First-principles data

compound, symmetry, case, theory, remark, result
Co₃SeSi₂S, "R3m, rhombohedral", -, DFT-PBE, -, density of states within about 0.2 eV of the Fermi level 0.540 states/eV per atom; spin polarisation near the Fermi level 23.90 %; largest spin moment on one atom 0.250 μB
PbSiGe₂, "P-4m2, tetragonal", sheared by +4.5% between the [100] and [001] axes, DFT-PBE, -, density of states within about 0.2 eV of the Fermi level 0.096 states/eV per atom
CoCu, "P-6m2, hexagonal", +1.5% equibiaxial strain in (10-10), LDA (VWN), -, density of states within about 0.2 eV of the Fermi level 1.133 states/eV per atom; mean Fermi velocity 2.913 10⁵ m/s; spin polarisation near the Fermi level -67.46 %; largest spin moment on one atom 1.542 μB
Re₂SSe₃, "P3m1, trigonal", same cell size and shape as W₂SSe₃, PBE+D3(BJ), -, density of states within about 0.2 eV of the Fermi level 0.829 states/eV per atom
CaAgGe, "P-62m, hexagonal", +1% equibiaxial strain in (0001), rSCAN, -, "density of states within about 0.2 eV of the Fermi level 0.530 states/eV per atom; energy relative to the unstrained cell 1.511 meV/atom; mean in-plane stress, positive in tension 1.004 GPa"
Ti₂CSn MAX phase, -, -, DFT-PBEsol, -, density of states within about 0.2 eV of the Fermi level 0.444 states/eV per atom
SrCaNb₂O₆, "P4/mmm, tetragonal", -, DFT-r2SCAN, -, density of states within about 0.2 eV of the Fermi level 0.236 states/eV per atom
Sn₂PbSi₂, "R3m, rhombohedral", -, PW91, -, density of states within about 0.2 eV of the Fermi level 0.115 states/eV per atom
PtVSi, P63/mmc, -1.5% biaxial strain in the (0001) plane, DFT-PBEsol, -, "density of states within about 0.2 eV of the Fermi level 0.897 states/eV per atom; spin polarisation near the Fermi level 11.92 %; largest spin moment on one atom 0.346 μB; energy relative to the unstrained cell 9.314 meV/atom; mean in-plane stress, positive in tension -7.365 GPa"
CoNi₂Cu₃, "Pmmm, orthorhombic", -, LDA (VWN), -, density of states within about 0.2 eV of the Fermi level 0.857 states/eV per atom; spin polarisation near the Fermi level -54.95 %; largest spin moment on one atom 1.708 μB
IrCo₃, "P-6m2, hexagonal", -2% equibiaxial strain in (0001), WC, -, density of states within about 0.2 eV of the Fermi level 1.230 states/eV per atom; mean Fermi velocity 2.688 10⁵ m/s; spin polarisation near the Fermi level 0.54 %; largest spin moment on one atom 1.671 μB
CsCl-type SiRu, Pm-3m, -, rev-vdW-DF2, -, density of states within about 0.2 eV of the Fermi level 0.115 states/eV per atom; shear modulus (Hill average) 108.8 GPa; Young's modulus (Hill average) 286.3 GPa; elastic constant C11 511.5 GPa; elastic constant C12 133.6 GPa; elastic constant C44 73.86 GPa
Cr₃Pt, "P6₃/mmc, hexagonal", -, DFT-PBEsol, -, density of states within about 0.2 eV of the Fermi level 1.182 states/eV per atom; energy relative to the Pm-3n structure 14.85 meV/atom
TiCo, "R-3m, rhombohedral", -, DFT (LDA), -, density of states within about 0.2 eV of the Fermi level 1.005 states/eV per atom; mean Fermi velocity 3.825 10⁵ m/s
LaYCuS₄, "I4mm, tetragonal", at 15 GPa, DFT-PBEsol, -, density of states within about 0.2 eV of the Fermi level 0.172 states/eV per atom
Mn₃Ni₃Sn₂, "Amm2, orthorhombic", -2.4% equibiaxial strain in (001), DFT-PBEsol, -, "density of states within about 0.2 eV of the Fermi level 0.819 states/eV per atom; spin polarisation near the Fermi level -4.60 %; largest spin moment on one atom 2.227 μB; energy relative to the unstrained cell 12.26 meV/atom; mean in-plane stress, positive in tension -6.704 GPa"
TaZrCN, P3m1, -, DFT-PBEsol, -, density of states within about 0.2 eV of the Fermi level 0.716 states/eV per atom; mean Fermi velocity 2.975 10⁵ m/s
Ni₄GeSn, "P-6m2, hexagonal", at 2.5 GPa, AM05, -, density of states within about 0.2 eV of the Fermi level 0.619 states/eV per atom
Ba3Mg2Bi3, P-4m2, at 1.5 GPa, DFT-PBE, "doubtful: the average over energy may be far from the value at the Fermi level itself, and can even change the other way", density of states within about 0.2 eV of the Fermi level 0.376 states/eV per atom
Sn₂AsI, "R-3m, rhombohedral", -, DFT (LDA), doubtful, density of states within about 0.2 eV of the Fermi level 0.130 states/eV per atom
ZrTiSiGe, Pmm2, -, DFT-PBE, -, density of states within about 0.2 eV of the Fermi level 0.516 states/eV per atom
Ag₂I₃, "R-3c, rhombohedral", at 1.5 GPa, RPBE+D3, -, density of states within about 0.2 eV of the Fermi level 1.024 states/eV per atom
alpha-Zr, P63/mmc, -, DFT-PBEsol, -, density of states within about 0.2 eV of the Fermi level 1.022 states/eV per atom
A15 Nb₃Ge, -, -, r²SCAN+rVV10, -, density of states within about 0.2 eV of the Fermi level 1.306 states/eV per atom